DFT results

K2NiF4-type Ca2SiO4 (I4/mmm) | G0W0 from r2SCAN | theoretical band gap by G0W0 7.45 eV